Computed values

Pb3Zn3WO6(PO4)2 [P321]; r2SCAN; 298 K rms displacement ⟨u_c²⟩^(1/2) of phosphorus atoms: 0.079 angstrom; root-mean-square displacement of phosphorus perpendicular to the c axis at 298 K: 0.089 angstrom; 298 K rms displacement ⟨u_c²⟩^(1/2) of oxygen atoms: 0.106 angstrom; root-mean-square displacement of oxygen perpendicular to the c axis at 298 K: 0.127 angstrom
orthorhombic MnCaSrSe₃ [Cmcm]; r2SCAN + spin-orbit coupling; anisotropy constant K: 0.048 MJ/m³; magnetocrystalline anisotropy energy: 0.047 meV per magnetic atom
orthorhombic AlMnYS₄ [Imma]; r2SCAN + spin-orbit coupling; anisotropy constant K: 0.030 MJ/m³
tetragonal RhNi₂Co [I4̄m2]; r2SCAN + spin-orbit coupling; orbital magnetic moment of rhodium with spins along c: 0.053 μ_B; orbital moment of Rh for a-axis magnetisation: 0.059 μ_B
rhombohedral Ir₃NiY₂ [R3̄m], Ir-193 Moessbauer spectrometry; r2SCAN; electric quadrupole splitting at the iridium nucleus: -3.84 mm/s; zz component of the Ir electric-field-gradient tensor in its principal axis system: -23.6 ×10²¹ V/m²; ηQ(Ir): 0.59
hexagonal Ir₆MnNb [P6̄m2]; r2SCAN; ηQ(Mn): 0.26
tetragonal Ga₂MoTi₅ [P4̄m2]; r2SCAN; paramagnetic Curie–Weiss temperature: 81 K
Fm-3m PbSe(100) on Imma Zn2SnO4(001) [spinel (100)]; r2SCAN+rVV10 with HSE06 band edges; valence band discontinuity ΔEv (positive if higher in PbSe): 2.33 eV; conduction band discontinuity ΔEc (positive if higher in PbSe): -0.34 eV